Computed values

DFT-HSE06 predicts that Ag2ZnGeTe2Se2 (C2) has a calculated direct gap Eg^dir of 0.60 eV and a calculated band gap in the presence of spin-orbit coupling of 0.46 eV.